Calculated properties

We ran HSE06 on r²SCAN geometries on a Ga atom (bonded to 4 O; 3.95 Å from the defect) at an O vacancy (charge +2; the missing O was bonded to 1 Ga and 3 Zn; nearest metals Ga at 2.3 Å, Zn at 2.6 Å, Zn at 3.1 Å, Zn at 3.5 Å and Ga at 3.6 Å) in amorphous InGaZnO4 of low density (5.53 g/cm³) (remark: such values missed their lab check; a learned potential made the glass) and found that its C_Q(⁷¹Ga) is 27.7 MHz.